Computed values

DFT-r2SCAN run on monoclinic Ga2O3, Cl_i center finished: Cl–O nearest-neighbour bond length for charge +1 = 1.86 angstrom, Cl–O nearest-neighbour bond length for charge -1 = 2.35 angstrom
DD-RSH-CAM run on t-ZrO2, Cl_i center (remark: this charge state isn't settled) finished: Cl–O nearest-neighbour bond length for charge +5 = 1.48 angstrom, Cl–O nearest-neighbour bond length for charge +3 = 1.60 angstrom, Cl–O nearest-neighbour bond length for charge +1 = 1.77 angstrom, Cl–O nearest-neighbour bond length for charge -1 = 2.46 angstrom
DD-RSH-CAM run on α-Al2O3 in R-3c, rhombohedral, Cl_i center (remark: this charge state isn't settled) finished: Cl–O nearest-neighbour bond length for charge +5 = 1.48 angstrom, Cl–O nearest-neighbour bond length for charge +3 = 1.73 angstrom
DD-RSH-CAM run on rutile SnO2 in P4_2/mnm, tetragonal, Cl_i center finished: Cl–O nearest-neighbour bond length for charge +3 = 1.58 angstrom, Cl–O nearest-neighbour bond length for charge +1 = 1.82 angstrom, Cl–O nearest-neighbour bond length for charge 0 = 2.16 angstrom, Cl–O nearest-neighbour bond length for charge -1 = 2.44 angstrom